First-principles data

compound & space group & method & calculated electronic band gap [eV] \\
\hline
BeBPO4F2 & Fdd2 & r2SCAN0 & 9.95 \\